Calculated properties

Ni$_5$Tl$_2$Ga in I4/mmm was studied in r2SCAN meta-GGA, where its formation energy equals 0.1 eV/atom.
Within r2SCAN+U, Ni$_3$MnO$_4$ in I4/mmm is found to have a formation energy of -1.4 eV/atom.
Within r2SCAN meta-GGA, TlMg$_6$Zn$_7$Te$_7$Se$_7$ in R3 is found to have a formation energy of -0.9 eV/atom.
Within r2SCAN+rVV10, VF$_5$ in P$\bar{4}$ is found to have a formation energy of -2.9 eV/atom. When VF5 (orthorhombic, Pnma) is measured, the formation enthalpy is -1481 kJ/mol.
Within r2SCAN+rVV10, TlInS$_2$ in P2$_1$2$_1$2$_1$ is found to have a formation energy of -0.7 eV/atom.
Within r2SCAN meta-GGA, LaGdAl$_2$O$_6$ in R32 is found to have a formation energy of -3.6 eV/atom.
Li6Sr2PbO6 in R-3 was studied in DFT (PBEsol), where its formation energy equals -1.9 eV/atom.
Within r2SCAN+rVV10, MgIn$_4$Te$_4$ in P$\bar{3}$m1 is found to have a formation energy of -0.5 eV/atom.